compound; space group; case; theory; remark; result
wurtzite Al0.75Sc0.25N:Si with 6.25% cation-site substitution and 2.08% of cation sites vacant for charge compensation; -; (0001) film, equibiaxial strain -1%, one SQS realization, cell contents Al32Sc12Si3N48; r2SCAN+rVV10; -; "effective coordination number of N 3.6; mean bond length of nitrogen atoms 1.904 Å"
InP; F-43m; periodically ordered alloy containing 1 C_P per 8 P lattice sites, electrically neutral F-43m cell of In8P7C, tensile test along [111], fully relaxed apart from the imposed strain; r2SCAN; "not checked against measurements; earlier instabilities weren't tested"; "theoretical tensile strength, taken at the first true-stress peak 12.2 GPa; ε_eng at peak tensile stress 15 %; relative change in theoretical tensile strength σ_th vs. the pure host -3.4 %"
α-cristobalite SiO2(101) with 4.9 OCH3 per nm²; -; recoil ejection of H from the surface, kick along the outward normal to the H atom, which has 1 H-C bond to the surface and is outermost, 1.63 nm² cell at 0 K, one trajectory after a recoil of 4.96 eV; r2SCAN molecular dynamics; -; "ΔE_pot(t = 1.88 fs) 1.80 eV; ΔE_pot(t = 4.51 fs) 3.62 eV; ΔE_pot(t = 8.66 fs) 4.13 eV; ΔE_pot(t = 14.52 fs) 4.27 eV; ΔE_pot(t = 21.93 fs) 4.43 eV"
4H-SiC(0001) slab with one H adsorbed on every first-layer Si atom; -; band of the Si-H stretch of SiH bonded to three C (5 modes per cell) at the reacting site before the step Si-H* + MoO2Cl2 → Si-MoO2Cl* + HCl, simulation cell of 1.0 nm²; rev-vdW-DF2; -; harmonic band position averaged over modes with intensities as weights 2119 1/cm
Σ25 (430)[001] symmetric tilt grain boundary in CsCl-type NiAl; -; -; PBEsol + Landauer transport; "the same calculation in r2SCAN missed its lab check on pure metals' clean boundaries; may depend on the cell's size"; "AR 0.441 fΩ m²; 1 − T̄ (T̄ = mean electron transmission probability) 31.3 %; areal Landauer conductance 0.7090 ×10¹⁵ S/m²"
gas-phase dissociative ionization e⁻ + ZnF(acac) → Zn(acac)⁺ + F + 2 e⁻; -; acac: acetylacetonato; ωB97M-V//ωB97X-D3(BJ); not checked against measurements; thermochemical threshold E_th(0 K) 12.10 eV
tetragonal (P42/nmc) ZrO2 co-doped with La on 12.5% and Ge on 6.25% of the cation sites, with compensating vacancies on 3.12% of the O sites; -; fully relaxed Zr26La4Ge2O62 supercell, one special quasi-random structure; r2SCAN+rVV10; "not checked against measurements; the tetragonal cell is distorted, and is tetragonal only on average"; "bulk modulus (Voigt–Reuss–Hill average) 191 GPa; G_VRH 55 GPa"
a-HfO2 functionalized with OH at 6.7 groups/nm²; -; B atom (bonded to 3 Cl, and to O of the surface) of intact adsorbed BCl3, areal coverage of 0.84 per square nanometer; r2SCAN on r2SCAN+rVV10 geometries; "one small patch, and a learned potential made the glass; a bond of the surface opens"; "ground-state Bader charge of B 2.12 e; atoms-in-molecules (AIM) charge on B with the core vacancy present and its charge counted 1.05 e; screening electrons gained by the adsorbate with the core hole (Bader count, which overstates charge transfer) 0.47"
an interstitial O2 molecule in amorphous InGaZnO4 (cooled at 270 K/ps); -; at a site beside a void where it rests at charge 0 as a triplet O2 molecule, with O bonded to In at 2.60 Å, and O bonded to Zn at 2.37 Å; r2SCAN; "a learned potential made the glass; not checked against measurements, and a related check on crystals missed; one site in one model"; correlation energy U 0.35 eV
gaseous IrH(acac)Cl; -; acac: acetylacetonate; ωB97M-V//ωB97X-D3(BJ); -; GS spin multiplicity 1
the reaction Ta(NH)Cl* → TaNCl* + H* on N-terminated ε-TaN(10-11); -; -; rev-vdW-DF2; -; "stretched N-H bond length in the TS geometry (bond breaking) 1.30 Å; magnitude of the imaginary vibrational wavenumber at the saddle point, slab kept rigid 1261 1/cm; net charge on the adsorbate at the saddle point (Bader partitioning) 0.07 e; ZPE correction to the forward barrier -0.15 eV"
NiSi; Pnma; vacancy-assisted Cu migration, replacing nickel, paired with a nickel vacancy, b the shortest and c the longest axis; r2SCAN; -; "Bader charge of Cu in the lowest-energy configuration -0.19 e; magnetic moment of the copper atom in the minimum-energy configuration 0.0 μB; defect relaxation volume in the ground state -2.0 Å³; minimum Cu-Si distance in the ground state 2.31 Å; minimum Cu-Ni distance in the ground state 2.61 Å"
Hf(NEt2)4 adsorbed on β-Si3N4(0001) with 6.0 NH2 and 6.0 NH per nm²; -; coverage 0.67 per nm², intact; r2SCAN+rVV10; not checked against measurements; energy of adsorption, negative when adsorption is favorable -1.01 eV
Hf2Si2O5N2 (amorphous); -; reaction Si-N + H2O → Si-OH + H-N of one molecule with one Si-N bond, at one 1.69 Å bond picked as typical, with the attacked Si bonded to 3 O and 1 N, and the leaving N to 2 Si and 1 Hf at angles of 121° and 139° to the bond; r2SCAN+rVV10; "a learned potential made the glass; the attacked bond doesn't fully break"; ZPE correction to the TS energy (relative to the gas-phase molecule and the empty glass) -0.02 eV
H* on Ir(111) with 7.8 pre-adsorbed NH* per nm²; -; A = 1.03 nm²; RPBE//rev-vdW-DF2; the same calculation in rev-vdW-DF2 missed its lab check on clean surfaces; "energy of formation from H2(g) -0.19 eV; change in E_ads with respect to the pristine surface (positive = less strongly bound) 0.18 eV"
SiF3-OSi(OH)3 + NH4⁺/F⁻ (aqueous Si–O cleavage, SiO2 cluster model); -; with 3 extra water molecules treated explicitly, 1 mol L⁻¹ preassembled etchant, via an associative pathway; ωB97M-V/SMD//B3LYP-D4; this method missed its lab check; "E_elec(RC) rel. to isolated reactants -67.6 kJ/mol; electronic energy of the first transition state (Si-F bond formation) relative to the separated reactants -63.3 kJ/mol; ΔE_el (separated reactants → INT1 adduct) -113.1 kJ/mol; ΔE‡_elec (separated reactants → TS2, Si–O bond formation) -97.7 kJ/mol; electronic energy change on forming the second intermediate (an adduct) from the isolated reactants -113.8 kJ/mol; third transition-state electronic energy for 2 hydrogen transfers, referenced to infinitely separated reactants -79.3 kJ/mol"
diamond cubic Si; Fd-3m; N on Si's site next to Sb on Si's site, charge 0, atom: Si with 1 N at 1.83 Å and 3 Si at 2.34 to 2.44 Å, 1.8 Å from the defect; r2SCAN ΔSCF; "such values missed their lab check; one k-point can split like atoms by about 0.3 eV; the frozen core may make Si's shifts 10 to 20% too large"; "ΔBE(Si 2p) vs. defect-free bulk 0.93 eV; initial-state Si 2p binding-energy shift with respect to the pristine crystal 0.86 eV; final-state contribution to the Si 2p core-level shift relative to the perfect crystal 0.07 eV"
a Si dangling bond (backed by two O and one Si) near the interface of SiO2 on Si(001) (model 2); -; 0.9 Å into the amorphous SiO2 from interface 1, total charge -1, reaction: Si-H + H in a bond of the channel → bare Si + H2; HSE06; "one path at one site in one model; the bonds that change differ from those named; an end point may not be fully relaxed; more than one step, with one saddle converged; the path dips below its end; this method missed its lab check"; energy of the transition state relative to the final state 0.35 eV
monoclinic (P21/c) ZrO2 with Sr on 3.12% of the cation sites and compensating vacancies on 1.56% of the O sites; -; clamped to the polar phase's (001) plane at +1% biaxial strain, in its own lowest orientation, one quasi-random Zr31SrO63 cell; r2SCAN+rVV10; not checked against measurements; "pseudocubic short-axis length 5.117 Å; second-longest pseudocubic lattice parameter 5.253 Å; largest of the three pseudocubic cell lengths 5.334 Å"
amorphous indium gallium zinc oxide with an atomic ratio of In:Ga:Zn = 1:3:6; -; O atom (neighbours Ga at 1.84 Å (which has 4 O), Zn at 1.93 Å (4 O), Zn at 1.97 Å (4 O), Zn at 2.39 Å (5 O)), no defects, quench #1, broadening = 1 eV, energy calibrated to expt. ZnO peak; r2SCAN with a full core hole; "not checked against measurements; a learned potential made the glass"; "X-ray absorption cross-section σ at O K-edge peak 1 of 2 1.26 Mb; maximum cross-section σ_max of O K-edge absorption peak 2 of 2 0.82 Mb"
w-AlN; -; substitutional H impurity at the N site (HN), charge state +2, free-carrier scattering neglected, defect concentration 1 × 10²⁰ cm⁻³, directionally averaged; HSE06 (partly with r2SCAN force constants) + T-matrix and Boltzmann transport; "the same calculation in r2SCAN missed its lab check on dopants that give free carriers; the defect's scattering is probably a little low"; "LTC at room temperature with a 20 nm boundary MFP 27.2 W m-1 K-1; LTC at room temperature with a 100 nm boundary MFP 54.2 W m-1 K-1; LTC at room temperature with a 1000 nm boundary MFP 94.0 W m-1 K-1"
one Nb atom on free-standing monolayer 1H-MoSe2 with two neighbouring empty Se columns; -; at its deepest site; r2SCAN+rVV10; -; "magnitude of z relative to the sheet midplane 0.20 Å; Bader partial charge of niobium 1.21 e; m_Hirshfeld(Nb) 0.02 μB; total magnetic moment 1 μB; d_min(Nb–Mo) 2.48 Å; d_min(Nb–Se) 2.58 Å"
the transition state of the gas-phase ligand exchange Ru(C2H5)Cp(CO)2 + AlCl3 → Ru(C2H5)Cl(CO)2 + AlCpCl2; -; singlet path, step 1 of 2; ωB97X-D3(BJ); -; "ruthenium–carbon distance for the bond that the reaction cleaves 2.27 Å; Mayer bond order of the Ru–C bond broken in the reaction 1.05; aluminum–chlorine distance for the bond that the reaction cleaves 2.15 Å; Mayer bond order of the Al–Cl bond broken in the reaction 0.91; d(Ru–Cl) for the bond formed by the reaction 2.79 Å; Mayer bond order (MBO) of the Ru–Cl bond created during the reaction 0.30"
an adlayer of atomic Br on Si/Ti-terminated C54-TiSi2(131) (axes a < b < c); -; 1.11 nm² cell; optB88-vdW//rev-vdW-DF2; not checked against measurements; "mean energy of formation per adsorbate from Br2(g) at 8.1 per nm² -1.85 eV; mean energy of formation per adsorbate from Br2(g) at 9.0 per nm² -1.66 eV"